| crystal | case | theory | remark | result |
|---|---|---|---|---|
| free pair of neutral hydrogen and arsenic atoms | lowest electronic state found, positive when As carries the partial positive charge | scalar-relativistic r²SCAN | - | dipole moment (0.6 Å apart) -1.16 D; dipole moment (0.7 Å apart) -1.21 D; dipole moment (0.8 Å apart) -1.17 D; dipole moment (0.9 Å apart) -1.08 D; dipole moment (1 Å apart) -0.96 D; dipole moment (1.1 Å apart) -0.82 D |
| substitutional F at the O site in low-density amorphous InGaZnO₄ (ρ = 5.24 g/cm³) | at the oxygen site bound to gallium at 1.80 and 1.87 Å and to zinc at 1.95 Å before defect formation | r2SCAN meta-GGA | a learned potential made the glass; not checked against measurements; one site in one model; the ion has left its site, so it's more like an interstitial near a neutral vacancy | transition level below conduction band (+1/-1) -0.62 eV |
| free pair of neutral cadmium and xenon atoms | lowest electronic state found, relative to the separated-atom limit | scalar-relativistic ωB97M-V | not checked against measurements | interaction energy (3.75 Å apart) 0.014 eV |
| an isolated pair of neutral Ni and Sn atoms | lowest electronic state found, classical scattering by the repulsive part of the potential, by centre-of-mass energy | scalar-relativistic r²SCAN | not checked against measurements | momentum-transfer cross section (at 100 eV) 4.32 Å²; momentum-transfer cross section (at 300 eV) 2.77 Å²; momentum-transfer cross section (at 1000 eV) 1.49 Å²; momentum-transfer cross section (at 3000 eV) 0.799 Å² |
| *MoH₂ → *MoH + *H on Mo₅Si₃(110) (Si-terminated) | - | harmonic transition-state theory on optB88-vdW//rev-vdW-DF2 | the same calculation in rev-vdW-DF2 missed its lab check on barriers | log10 of the forward rate constant in s⁻¹ (200 °C) 12.8; log10 of the forward rate constant in s⁻¹ (300 °C) 12.9; log10 of the forward rate constant in s⁻¹ (400 °C) 12.9; log10 of the backward rate constant in s⁻¹ (300 °C, per site at unit coverages) 12.6 |
| aqueous-phase reaction between HF and GeH(SiH₃)₃ forming GeHF(SiH₃)₂ and SiH₄ | 1 M in pure H2O, no dissociation, no explicit solvent waters | ωB97M-V/SMD//B3LYP-D4 | checked against only a few measurements; the continuum hydrates HF too weakly | Gibbs energy of reaction at 25 °C -25.9 kJ/mol; electronic energy of reaction -15.8 kJ/mol |
| bare Mo(110) | surface Mo atom (bonded to 10 Mo, and to N and Ta of the adsorbate; 0.2 Å above the adsorbate-free surface's top heavy atom; one of 3 alike) beside intact adsorbed Ta(NMe2)5, coverage 0.89 per nm² | PBEsol ΔSCF on r²SCAN+rVV10 geometries | its lab check passed, but had no case like this; partly dissociated, with a bond stretched by over 18%; at best metastable, as a reacted form is lower | core-level Mo 3d5/2 binding energy (from the Fermi level, calibrated to one measured line) 227.79 eV; core-level Mo 3d5/2 binding-energy shift (relative to the substrate's own line) -0.11 eV |
| [In(HPO₄)(H₂O)₅]⁺(aq) | octahedral, singlet, ligand bound by 1 phosphoryl O, protonated at phosphoryl O; ligand, in any protonation state: phosphate | B3LYP-D4/C-PCM with no outer waters | - | O-H bond length of the most positive H 0.974 Å; zero-point energy 397.6 kJ/mol; coordination number of In 6 |